Simulation summary

| Formula | Case | Theory | Remark | ¹⁷O C_Q [MHz] |
|---|---|---|---|---|
| melt-quenched amorphous InGaZnO₄ (quench rate 3 K/ps) | O atom (bonded to 2 In, 1 Ga and 1 Zn; to 1 In, 1 Ga and 1 Zn without the defect; 3.50 Å from the defect) at interstitial H (charge -1; as a hydroxyl; nearest metals Zn at 2.5 Å, Zn at 2.6 Å, Ga at 2.7 Å, Zn at 2.8 Å and Ga at 3.2 Å) | LAK on r2SCAN geometries | such values missed their lab check; a learned potential made the glass; metals trap two of the electrons, and in HSE06 such forms are almost never as stable as charge +1; includes a lasting rearrangement of the glass | 1.22 |